Calculated properties

Formula  Case  Method  Remark  Result
non-crystalline Si<sub>3</sub>N<sub>4</sub> functionalized with NH<sub>2</sub> at 4.3 groups/nm² and NH at 4.3 groups/nm²  C atom (bonded to 3 H and N; C-N 1.46 Å) of intact adsorbed Zr(NMe2)4, coverage 0.86 per nm²  r2SCAN+rVV10  one small patch, and a learned potential made the glass; the surface is metastable, as it has a lower form; partly dissociated, with a bond stretched by over 18%; a bond of the surface opens  C-H bond length (min) 1.09 angstrom; largest bonded C–H distance 1.10 angstrom; perpendicular height above the outermost heavy atom of the adsorbate-free substrate 0.5 angstrom
bare (110) face of RuAl  C atom (in C12H13Ru; bonded to 2 H and 2 C; one of 2 alike) of reacted (benzene)(1,3-cyclohexadiene)ruthenium (split into C12H13Ru (on Al and Ru) and H (on Ru)), coverage 1.00 per nm²  r2SCAN+rVV10  other products may be lower  C-H bond length (min) 1.09 angstrom; largest bonded C–H distance 1.10 angstrom; lower end of the C–C bond-length range 1.51 angstrom; upper end of the C–C bond-length range 1.53 angstrom; perpendicular height above the outermost heavy atom of the adsorbate-free substrate 4.7 angstrom
SiO<sub>2</sub>(101) (α-cristobalite, single SiOH: 4.9 nm⁻²)  C atom (in C3H10NOSi; bonded to 3 H and N; one of 2 alike) of the adsorbed product of the step O-SiMe2(NMe2)* + H2O → O-SiMe(NMe2)(OH)* + CH4 (earlier: SiMe2(NMe2)2 binds at O-H and loses NMe2 as HNMe2), coverage 0.61 per nm²  r2SCAN+rVV10  the product may have lower forms  C-H bond length (min) 1.09 angstrom; largest bonded C–H distance 1.10 angstrom; C-N bond distance 1.47 angstrom; perpendicular height above the outermost heavy atom of the adsorbate-free substrate 1.7 angstrom
clean amorphous InGaZnO<sub>4</sub> surface  C atom (in C6H15O3Si; bonded to 2 H, O and C; one of 3 alike) of reacted Si(OEt)4 (split into C6H15O3Si (on O and Zn) and C2H5O (on Zn)), coverage 0.86 per nm²  r2SCAN+rVV10  one small patch, and a learned potential made the glass; other products may be lower  C-H bond length (min) 1.09 angstrom; largest bonded C–H distance 1.10 angstrom; C-O bond distance 1.44 angstrom; C–C bond length 1.51 angstrom; perpendicular height above the outermost heavy atom of the adsorbate-free substrate 2.0 angstrom